First-principles data

LDA run on monoclinic Hf0.5Zr0.5O2, space group P21/c, with Sc on 12.5% and W on 6.25% of cation sites, stress-free, Hf13Zr13Sc4W2O64 SQS supercell, one configuration (remark: not checked against measurements) finished: mean optical permittivity = 5.32
ωB97X-D3(BJ) run on the gas-phase oxidative addition Ru(CH3)Cp(CO) + CH3CH2I → Ru(C2H5)(CH3)CpI(CO) finished: Hirshfeld charge on the Ru in the product = 0.38 e